compound & symmetry & functional & remark & formation enthalpy [eV/atom] \\
\hline
In$_2$Ga$_2$STe$_3$ & P3m1, No. 156 & PBEsol+D3 & - & -0.36 \\
InGaNAs & P3m1, No. 156 & PBE+D3(BJ) & doubtful: it includes the strain energy of another functional's geometry & -0.10 \\